DFT results

## rhombohedral In2PbMnCl6 [No. 148]
PBEsol+SOC results
largest spin moment on one atom: 4.381 μB
largest orbital moment on one atom, in size: 0.007 μB

## tetragonal Ti2PdNi2 [No. 127]
EAM (force field) results
bulk modulus: 123 GPa

## Hf2NbGe [P4/mmm], (110) surface, 4.9 Å film
r2SCAN results
calculated band gap: 0.00 eV

## orthorhombic Mg5Rh6Sn(0 1 0) surface [No. 65], 6.6 Å film
r2SCAN+D3(BJ) results
remark: doubtful
density of states within about 0.2 eV of the Fermi level: 0.670 states/eV per atom

## orthorhombic TiGeO4 [No. 47], Cl substitutional on O (Cl_O) (next to 1 Ge and 2 Ti), 1 in 24
LDA results
net spin moment of the cell: 0.953 μB
largest spin moment on one atom: 0.524 μB

## trigonal Ba3CaRu2O9 [No. 164], Cu substitutional on Ru (Cu_Ru), 25% Cu
r2SCAN results
lattice constant a: 5.808 Å
lattice constant c: 7.191 Å
mean distance from the doped site to its 6 nearest neighbours: 2.059 Å

## monoclinic Co3Pt2Ni4 [No. 12]
SevenNet-l3i5 (machine-learned potential) results
formation energy: -0.06 eV per atom

## CaCuSb [P63/mmc], neutral Ca vacancy, 24-atom cell
PBEsol results
density of states within about 0.4 eV of the Fermi level: 0.381 states/eV per atom